Calculated properties

AuCoNi2Sn4 (space group P2/m); PET-OMat-S (machine-learned potential); shear modulus (Hill average) 36.53 GPa; Young's modulus (Hill average) 97.94 GPa; highest zone-centre vibration of the computed cell 250.8 cm⁻¹; energy of mixing from AuNi3Sn4 and AuCo3Sn4 in the P2/m structure -5.808 meV/atom; Poisson's ratio (Hill average) 0.340; longitudinal speed of sound in a polycrystal 4.013 km/s
monoclinic ScGaN₂ (space group Cm), neutral Oᵢ, under +1% of biaxial strain in the (11-20) plane, 32-atom cell, from the pure elements; r²SCAN (remark: doubtful: it includes the strain energy of another functional's geometry); defect formation energy -0.74 eV
wurtzite AlSb (space group P63mc), (11-20) surface, 13.1 Å film; HSE06@PBE; ionization energy 5.19 eV; vs lab value: AlSb (phase not stated): ionisation energy = 5.22 eV (photothreshold)
orthorhombic Co₂PtPd (space group Pmmm), (110) facet, 6.5 Å film; GGA-PBE; work function 5.05 eV
orthorhombic Mg₆SiGe₂ (space group Immm), (001) facet, 13.5 Å film; GGA-PBE (remark: doubtful: it includes the strain energy of another functional's geometry); surface energy 0.85 J/m2
monoclinic Ta₂NbVN₄ (space group Cm); DFT-LDA; density of states within about 0.4 eV of the Fermi level 0.128 states/eV per atom
Ti2TaAl5 (space group P4/mmm); GGA-PBE; density of states within about 0.4 eV of the Fermi level 0.504 states/eV per atom
Ge2SbAlS5 (space group P3m1), sheet, 2 layers; rev-vdW-DF2; calculated band gap 0.00 eV
Pb4SeS3 (space group Pm-3m); GGA-PBEsol; shear modulus (Hill average) 30.88 GPa; Young's modulus (Hill average) 78.02 GPa; energy of mixing from PbSe and PbS in the Fm-3m structure 10.16 meV/atom; Poisson's ratio (Hill average) 0.263; longitudinal speed of sound in a polycrystal 3.572 km/s; transverse speed of sound in a polycrystal 2.025 km/s
rocksalt SrO (space group Fm3̄m); GGA-PBE; calculated band gap 3.28 eV; vs lab value: band gap = 5.7 eV
orthorhombic CaGa (space group Cmcm), (100) facet, 5.9 Å film; vdW-DF-cx (remark: doubtful: it includes the strain energy of another functional's geometry); surface energy 0.97 J/m2
α-Zr (space group P63/mmc), (0001) surface, 10.3 Å film; GGA-PBEsol; density of states within about 0.2 eV of the Fermi level 1.540 states/eV per atom
monoclinic MgZn₅O₆ (space group C2), (100) facet, 4.8 Å film; GGA-PBEsol; electron affinity 4.22 eV
wurtzite InN (space group P63mc), (10-10) surface, 9.3 Å film; GGA-PBE; calculated smallest direct gap 0.354 eV; vs lab value: bulk InN (wurtzite, P63mc): band gap = 0.7 eV (298 K, approximate)
Ge5SiAsP5 (space group Cm); PBE+D3(BJ); lattice constant a 14.70 Å; lattice constant b 3.672 Å; lattice constant c 9.020 Å; density 4.280 g/cm³; mean distance to the nearest neighbour 2.350 Å; β of the conventional cell 98.28 °
WMo3 (space group R-3m); GGA-PBE; volume 15.9 Å³/atom
InAlSb2 (space group R3m), (11-20) surface, 9.1 Å film; DFT-LDA; ionization energy 4.82 eV
rhombohedral perovskite LaCoO₃, Fe_Co, 1 in 8; HSEsol; net spin moment of the cell 5 μB; largest spin moment on one atom 3.888 μB
cubic B₄SbP₃ (space group P4̄3m), neutral V_B, 32-atom cell, from the pure elements; PBE+D3 (remark: doubtful: it includes the strain energy of another functional's geometry); defect formation energy 1.70 eV
InBiSb₄Se₆Te₃, free-standing 2D crystal; r²SCAN; energy of mixing from Bi2Sb4Se6Te3 and In2Sb4Se6Te3 as such sheets 1.875 meV/atom
orthorhombic InGa₃P₂As₂ (space group Fmm2); SevenNet-0 (machine-learned potential); highest zone-centre vibration of the computed cell 324.7 cm⁻¹; energy of mixing from In2PAs and Ga2PAs in the P-4m2 structure 9.854 meV/atom
trigonal Sn₃CGe₂ (space group P3m1), (112̄0) facet, 6.1 Å film; GGA-PBE (remark: doubtful); density of states within about 0.2 eV of the Fermi level 0.252 states/eV per atom
Mg2ZnO3 (space group P-3m1); GGA-PBEsol; volume 9.5 Å³/atom
orthorhombic RuPtAuCu (space group Pmm2), (110) facet, 6.7 Å film; PET-OMat-S (machine-learned potential); surface energy 1.43 J/m2